We ran HSE06 on a neutral W-on-Co antisite (next to 8 Co, 2 Nb, 1 Ta and 1 W) in TaNbWCo9 (space group Amm2) (24-atom cell) and found that its density of states within about 0.4 eV of the Fermi energy is 0.439 states/eV per atom.
When Al at the Ga position (Al_Ga) (site 2 of 3) in ScFe6Ga6 (space group C2/m) (substitution level 1/12) is calculated with r2SCAN, the density of states within about 0.4 eV of the Fermi energy is 0.467 states/eV per atom, the spin polarization near the Fermi level is 0.19 %, the total spin magnetic moment of the cell is 25.71 μB and the maximum site-projected spin moment is 2.449 μB.